{"compound": "NdNiGe2", "space_group": "No. 63", "method": "DFT (r2SCAN)", "plasma frequency [eV]": 4.35, "rms Fermi velocity [×10⁵ m/s]": 5.63, "resistivity times mean free path [×10⁻¹⁶ Ω m²]": 15.9, "lowest plasma frequency [eV]": 3.38, "highest plasma frequency [eV]": 4.78, "resistivity times mean free path along best axis [×10⁻¹⁶ Ω m²]": 13.5}
{"compound": "Sc5NbN6", "space_group": "No. 12", "method": "DFT (r2SCAN)", "plasma frequency [eV]": 4.73, "rms Fermi velocity [×10⁵ m/s]": 6.55, "resistivity times mean free path [×10⁻¹⁶ Ω m²]": 14.8, "lowest plasma frequency [eV]": 4.58, "highest plasma frequency [eV]": 4.85, "resistivity times mean free path along best axis [×10⁻¹⁶ Ω m²]": 14.1}
{"compound": "AcPd4Al", "space_group": "No. 65", "method": "DFT (r2SCAN)", "plasma frequency [eV]": 3.60, "rms Fermi velocity [×10⁵ m/s]": 6.06, "resistivity times mean free path [×10⁻¹⁶ Ω m²]": 24.8, "lowest plasma frequency [eV]": 3.21, "highest plasma frequency [eV]": 4.09, "resistivity times mean free path along best axis [×10⁻¹⁶ Ω m²]": 19.0}
{"compound": "Mn2TiTe4", "space_group": "C2/m", "method": "DFT (r2SCAN)", "plasma frequency [eV]": 2.16, "rms Fermi velocity [×10⁵ m/s]": 3.68, "resistivity times mean free path [×10⁻¹⁶ Ω m²]": 42.0, "lowest plasma frequency [eV]": 1.97, "highest plasma frequency [eV]": 2.42, "resistivity times mean free path along best axis [×10⁻¹⁶ Ω m²]": 33.7}